AlBiO3 (space group R3m, #160) / vdW-DF3-opt2 / directionally averaged hole effective mass (harmonic mean): 1.418 m0
Sc4BSb2 (space group I4/mmm), -1% biaxial strain in the (100) plane / N12 / mean atomic volume: 20.4 Å³ per atom
Al2CdMn (space group I4/mmm, #139) / HSE06 / net magnetic moment μ: 0.00 μB per atom
FeTi2 (space group I4/mmm, #139) / WC / DOS within ~0.2 eV of EF: 1.219 states/eV per atom / mean carrier speed at the Fermi energy: 2.407 10⁵ m/s
Pd3Ni3GeSi5 (space group P4mm), -1.2% uniaxial strain along [110] / HSE06 / mean atomic volume: 12.9 Å³ per atom
RhU2C2 (space group I4/mmm, #139) / PBEsol / DOS within ~0.2 eV of EF: 1.627 states/eV per atom / spin polarization near the Fermi level: 54.88 % / maximum site-projected spin moment: 0.634 μ_B
Rh (space group Fm-3m) / OFR2 / calculated energy band gap: 0.00 eV [observed: band gap 0 eV (a metal, no gap)]
calcium ferrite-type Al2CaO4, under an applied pressure of 16 GPa / EV93 / directionally averaged hole effective mass (harmonic mean): 1.422 m0